Calculated properties

With GGA-PBE, we obtain for Mo3Fe3GaGe (Pm) a calculated energy gap of 0.00 eV.